With PBEsol, we obtain for an ordered alloy with Be on 1 of 8 In sites in InP (space group No. 216) (cell formula In₇BeP₈, SG F-43m, charge 0, shear plane (111), shear direction [11-2], other σij = 0) a true stress in shear at 21% strain of 3.40 GPa, a true stress in shear at 24.5% strain of 3.69 GPa, a true stress in shear at 28% strain of 3.91 GPa, a true stress in shear at 31.5% strain of 4.08 GPa, a true stress in shear at 35% strain of 4.17 GPa and a true stress in shear at 38.5% strain of 4.13 GPa.

With PBEsol (partly with r2SCAN force constants) + T-matrix and Boltzmann transport, we obtain for interstitial Fe in wurtzite InN (space group P63mc) (charge +2, 4 unpaired electrons, no free-carrier scattering, 1e20 defects/cm³, averaged over directions) (remark: the same calculation in r2SCAN missed its lab check on dopants that give free carriers; the defect's scattering is probably a little low; leaves out scattering by the defect's spin or reorientation; the host's gap nearly or wholly closes in this functional) a lattice contribution to the thermal conductivity at 200 K of 74.0 W m⁻¹ K⁻¹, a lattice contribution to the thermal conductivity at 400 K of 39.5 W m⁻¹ K⁻¹ and a lattice contribution to the thermal conductivity at 600 K of 27.8 W m⁻¹ K⁻¹.

With PBEsol on r2SCAN geometries, we obtain for the recoil ejection of SiCl from the surface of α-cristobalite SiO2(101) with 4.9 single silanols per nm², then modified (added HCl: 0.6 per nm²) (kick along the outward normal to the group SiCl as a whole, which has 3 Si-O bonds to the surface and whose Si lies 3.51 Å below the highest atom, 1.63 nm² cell at 0 K) (remark: not checked against measurements) an energy cost of removing a neutral SiCl group with both fragment and surface held rigid of 16.05 eV.

With r2SCAN, we obtain for a Ge_Si-V_C pair in 4H-SiC (at the h site of Si and the k site of C, spin moment 1 μB in charge state -1 and 0 μB in charge state -2) (remark: such values missed their lab check) a full width at half maximum of the emission band at 0 K for hole capture at charge -2 of 0.33 eV.

Calculations on the surface reaction SiH₃Cl(ad) → SiH₂Cl(ad) + H(ad) on the Si termination of C54-TiSi₂(111) in the presence of 5.9 preadsorbed I atoms per nm² (surface cell area 1.36 nm²) with rev-vdW-DF2 (remark: not checked against measurements; the surface itself rearranges; the layer has a lower arrangement that the search missed) yield a ΔEr (each adsorbed species calculated separately) of 0.01 eV.

With harmonic transition-state theory on RPBE//rev-vdW-DF2, we obtain for the surface step SiH₂I₂* → SiHI₂* + H* on the Ni termination of δ-Ni₂Si(100) (cell axes b < a < c) covered beforehand with 5.7 CO per nm² (surface cell area 1.05 nm²) (remark: the layer rearranges into a higher form than its reference, and a lower one may exist; no saddle was found on the path) a common logarithm of the rate constant of the back reaction in s⁻¹ per site, at 300 °C and unit coverages of 11.8 and a log10 of the reactive uptake coefficient at 300 °C, excluding site blocking by the layer of -4.0.

Calculations on a Zn_Sn-V_O pair in rutile SnO₂ (space group No. 136) (charge +1, spin 1/2, about Cs symmetry, nucleus: O with 2 Sn at 2.15 to 2.17 Å and 1 Zn at 2.30 Å, with the most spin) with r2SCAN on HSE06 geometries (remark: in a test radical the isotropic part was over 25% off the all-electron value) yield a ¹⁷O Fermi contact term of -96.9 MHz and an anisotropic part b of the ¹⁷O hyperfine interaction (A∥ = a_iso + 2b) of -120 MHz.

Calculations on V_O + Cl near the interface of amorphous HfO₂ on single-layer WSe₂ (2.0 Å deep in a-HfO₂, measured from interface 1) with HSE06+D3(BJ) (remark: one site in one model; the defect moves or rebonds away from this site; includes a wider rearrangement of the stack; a lower structure may be missing; not checked against measurements) yield an energy to remove the bound Cl as a free atom, with EF at the VBM of monolayer WSe₂ of 3.73 eV, a passivation energy relative to a free Cl atom (positive for binding), mid-gap Fermi level of monolayer WSe₂ of 4.60 eV and a Cl binding energy vs. the free atom, positive when bound, EF at the 1L-WSe₂ CBM of 5.47 eV.